Compound; Symmetry; Functional; Result
Ir2LaSi2; I4/mmm; r2SCAN; "mean atoms-in-molecules (AIM) charge on La 1.58 e; mean atoms-in-molecules (AIM) charge on Ir -1.47 e; mean atoms-in-molecules (AIM) charge on Si 0.68 e"
C10H16I2N2O2; P21/c; r²SCAN+rVV10; "mean atoms-in-molecules (AIM) charge on C 0.04 e; mean atoms-in-molecules (AIM) charge on H 0.37 e; mean atoms-in-molecules (AIM) charge on O -1.23 e; mean atoms-in-molecules (AIM) charge on N -1.21 e; mean atoms-in-molecules (AIM) charge on I -0.70 e"
Ce2Tl3RbSe6; C2/m; r²SCAN+rVV10; "mean atoms-in-molecules (AIM) charge on Rb 0.78 e; mean atoms-in-molecules (AIM) charge on Tl 0.56 e; mean atoms-in-molecules (AIM) charge on Ce 1.82 e; mean atoms-in-molecules (AIM) charge on Se -1.02 e"
Zn13V; C2/m; r2SCAN; "mean atoms-in-molecules (AIM) charge on V 0.75 e; mean atoms-in-molecules (AIM) charge on Zn -0.06 e"
Y6RhZn; I4/mmm; r2SCAN; "mean atoms-in-molecules (AIM) charge on Y 0.68 e; mean atoms-in-molecules (AIM) charge on Rh -2.45 e; mean atoms-in-molecules (AIM) charge on Zn -1.65 e"
MoTaTi; P3m1; r2SCAN; "mean atoms-in-molecules (AIM) charge on Ti 1.09 e; mean atoms-in-molecules (AIM) charge on Ta -0.13 e; mean atoms-in-molecules (AIM) charge on Mo -0.96 e"
Ti2PtBa4O10; Cmce; r2SCAN; "mean atoms-in-molecules (AIM) charge on Ba 1.60 e; mean atoms-in-molecules (AIM) charge on Pt 1.44 e; mean atoms-in-molecules (AIM) charge on Ti 2.26 e; mean atoms-in-molecules (AIM) charge on O -1.24 e"
ZnAg11Sr; C2/m; r2SCAN; "mean atoms-in-molecules (AIM) charge on Sr 1.44 e; mean atoms-in-molecules (AIM) charge on Ag -0.15 e; mean atoms-in-molecules (AIM) charge on Zn 0.24 e"